Computed values

AlGa3PAs3 (No. 6)
functional: HSE06
calculated energy band gap: 1.86 eV

Ru3Si (Fm-3m)
functional: r²SCAN
calculated energy band gap: 0.00 eV

Ga3InP3As (No. 8), -3% biaxial strain in (001), no Poisson relaxation
functional: HSE06@PBE
calculated energy band gap: 1.77 eV

SnSiO4 (No. 65), sheared by +6.75% between the [100] and [010] axes
functional: MS2
calculated energy band gap: 2.62 eV

Sn3Si4Ge7 (R3m), +1.5% biaxial strain in the (0001) plane
functional: PW91
calculated energy band gap: 0.00 eV

InGa3Al2P6 (Cm)
functional: revTPSS
calculated energy band gap: 1.45 eV

Sn4Cu (No. 68)
functional: r²SCAN+D3(BJ)
calculated energy band gap: 0.00 eV

CdMgS2 (No. 156), -1% [11-20] uniaxial strain
functional: LDA
calculated energy band gap: 1.72 eV

rutile (TiO2), +1.5% biaxial strain in (001), no Poisson relaxation
functional: PBE
calculated energy band gap: 1.81 eV
experiment: unstrained TiO2 (rutile, P42/mnm): band gap 3.03 eV (direct forbidden)

SrAg2BiP (I4mm), on the lattice of SrPd2BiP
functional: r²SCAN
calculated energy band gap: 0.00 eV

Pb2HfTiO6 (P4/mmm), at 2.5 GPa
functional: rSCAN
calculated energy band gap: 1.99 eV

AlB5P6 (No. 189)
functional: GFN1-xTB (tight binding)
remark: doubtful: so small a gap may close between the k-points
calculated energy band gap: 0.02 eV

Ga2Al2Pd7 (No. 187), at the lattice parameters of Ni7Al2Ga2
functional: PBE
calculated energy band gap: 0.00 eV

Zn3HgS4 (No. 156)
functional: GW (G0W0 from PBE)
calculated energy band gap: 1.45 eV

CuRh (No. 51)
functional: PBE+D2
calculated energy band gap: 0.00 eV

GeSi5N8 (No. 166), +0.75% (0001) biaxial strain
functional: HSE06@PBE
calculated energy band gap: 3.61 eV

Cd5SSe4 (No. 160), +3% biaxial strain in (001), no Poisson relaxation
functional: PBEsol
calculated energy band gap: 0.40 eV

YB3O6 (No. 72), +2.4% (100) biaxial strain
functional: HSE06@PBE
calculated energy band gap: 6.94 eV

diamond (C)
functional: r²SCAN
calculated energy band gap: 4.36 eV
experiment: band gap 5.33 eV (diamond, 298 K)

SnAu2MgS4 (No. 82), at the lattice parameters of MgAg2SnS4
functional: PBE
calculated energy band gap: 0.00 eV

TiNb2N3 (No. 139)
functional: revTPSS
calculated energy band gap: 0.00 eV

Hg4Cd4Te7Se (No. 156), +2.4% (10-10) biaxial strain
functional: PW91
remark: doubtful: so small a gap may close between the k-points
calculated energy band gap: 0.02 eV

Cu3NiPt (No. 160), +3% biaxial strain in (0001), no Poisson relaxation
functional: PBEsol
calculated energy band gap: 0.00 eV

BeSiCO (No. 25)
functional: PBE+D3
calculated energy band gap: 0.60 eV

tetragonal WSi2 (I4/mmm), -2.25% uniaxial strain along [100], other dimensions held
functional: rSCAN
calculated energy band gap: 0.00 eV
experiment: WSi2 (hexagonal, P6222): band gap 0.4 eV (film, resistivity vs temperature)

MgCl2 (No. 115)
functional: GW (G0W0 from PBE)
calculated energy band gap: 7.89 eV
experiment: MgCl2 (R-3m): band gap 9.2 eV

MoW3Se7Te (No. 156), ε = +3% along [1-100], all other strain components zero
functional: rev-vdW-DF2
calculated energy band gap: 0.52 eV

GeBiIn3Te7 (No. 156)
functional: rVV10
calculated energy band gap: 0.00 eV

GaScO3 (No. 161)
functional: LDA
calculated energy band gap: 3.47 eV

Sn2PbBaO6 (No. 25), under an applied pressure of 8 GPa
functional: PBE+D3(BJ)
calculated energy band gap: 1.01 eV

NbTaRb2O6 (No. 6), at the lattice parameters of K2TaNbO6
functional: PBE0@PBE
calculated energy band gap: 4.42 eV

Ti3HfO8 (No. 3), +3% (001) biaxial strain
functional: r²SCANh
calculated energy band gap: 3.90 eV